* Li3MgMnN3 (R-3): r2SCAN meta-GGA magnetization M 0.00 μB/atom
* silver zinc tin sulfide (Ag2ZnSnS4) (I-42m): r²SCAN+rVV10 surface energy of the most stable (001) termination 0.507 J m-2